{"compound": "lead diiodide", "space_group": "Cmce, no. 64", "system": "atomically thin sheet, 4 monolayers", "method": "LDA", "electron affinity [eV]": 4.24}
{"compound": "hafnium titanate", "space_group": "P2_1, no. 4", "system": "(100)-oriented surface, 14.6-Å-thick slab", "method": "GGA-PBEsol", "electron affinity [eV]": 5.00}
{"compound": "Cu1 In1 S1 Se1", "space_group": "Cc, no. 9", "system": "(010)-oriented surface, 12.1-Å-thick slab", "method": "GGA-PBE", "electron affinity [eV]": 4.54}
{"compound": "InN", "space_group": "F-43m", "system": "(110) surface, 7.1 Å film", "experiment": "InN (P63mc): electron affinity = 5.8 eV (approximate value)", "method": "LDA", "electron affinity [eV]": 4.99}
{"compound": "Janus SnSSe", "space_group": "P3m1", "system": "sheet, 3 layers", "method": "PBE0@PBE", "remark": "doubtful", "electron affinity [eV]": 5.26}
{"compound": "Ge3 Si1", "space_group": "Imm2, no. 44", "system": "(010)-oriented surface, H-capped slab of thickness 19.6 Å", "method": "r²SCAN", "electron affinity [eV]": 3.73}
{"compound": "Ge5 Sn1", "space_group": "Imm2, no. 44", "system": "(010)-oriented surface, H-capped slab of thickness 12.4 Å", "method": "GGA-PBEsol", "electron affinity [eV]": 3.94}
{"compound": "Mg1 O2 Zn1", "system": "(110)-cut slab, ~8 Å slab cut parallel to the {100} planes of the cubic parent structure", "method": "GGA-PBEsol", "electron affinity [eV]": 3.29}